{"formula": "PhSH adsorbed on 4H-SiC(0001), with one OH on each top Si atom", "case": "coverage 1.02 per nm², intact", "xc": "r²SCAN+rVV10", "remark": "not checked against measurements; an idealized termination", "energy of adsorption, negative when adsorption is favorable [eV]": -0.60}